First-principles data

The (010) surface of Ba3MoO6 (space group C2/m) (6.0 Å film) was studied in BEEF-vdW, where its computed E$_g$ (direct) equals 2.024 eV. A sheet of CuC3NH4I (space group P-1) (1 layer) was studied in DFT-LDA, where its computed E$_g$ (direct) equals 1.137 eV. Within MGGAC, the (11-20) facet of ULa$_2$O$_6$ (space group P-3m1) (7.8 Å thick) is found to have a computed E$_g$ (direct) of 1.890 eV. The (010) facet of InAl$_4$As$_3$Sb$_2$ (space group Imm2) (8.4 Å thick) was studied in DFT (PBEsol), where its computed E$_g$ (direct) equals 1.069 eV. Within HSE12, a 2D sheet of Ti$_2$Pt$_3$Se$_{10}$ (space group C2/m) (1-layer-thick film) is found to have a computed E$_g$ (direct) of 1.055 eV. Within mTASK, ScTeI (space group Pmmn) is found to have a computed E$_g$ (direct) of 1.795 eV. KGaPo$_2$ (space group I4/mcm) was studied in HSE12, where its computed E$_g$ (direct) equals 1.460 eV. Within HSE06 hybrid DFT, the (101) facet of Cs$_2$TeI$_4$ (space group I4/mmm) (12.9 Å thick) is found to have a computed E$_g$ (direct) of 2.615 eV.